- bixbyite indium oxide in Ia-3, #206, oxygen–oxygen defect pair (O$_{i}$–O$_{i}$), charge +1, spin 1/2, about C1 symmetry, nucleus: In with 5 O at 2.06 to 2.20 Å, 3.02 Å from the atom with the most spin: DD-PBE0 on HSE06 geometries (remark: the isotropic part lacks core polarization) ¹¹⁵In isotropic hyperfine constant -31.2 MHz, anisotropic ¹¹⁵In hyperfine interaction constant b (A∥ = a + 2b) 2.66 MHz